According to hybrid DFT (HSE06), orthorhombic ordered Hf0.25Zr0.5Ti0.25N (Pmm2, No. 25) has a theoretical energy band gap of 0.00 eV.
According to rigid-ion Morse (force field), monoclinic Mg2ZnO3 (C2/m, No. 12) ((010) biaxial strain, ε = -2%) has a strain energy per atom of 8.624 meV per atom and a mean in-plane normal stress in the tension-positive convention of -7.579 GPa.
At the DFT-PBEsol level, rhombohedral ordered Ge2Sn0.5Si0.5N4 (R3m, No. 160) ((0001) biaxial strain, ε = -1%) shows a directional harmonic mean hole mass ⟨1/m_h*⟩⁻¹ of 0.686 m₀, a strain energy per atom of 3.873 meV per atom and a mean in-plane normal stress in the tension-positive convention of -5.923 GPa.
At the PET-OMat-S (machine-learned potential) level, monoclinic Ba3Ti3O8 (C2/m, No. 12) (-2% [100] uniaxial strain) shows an average volume per atom of 14.2 Å³/atom.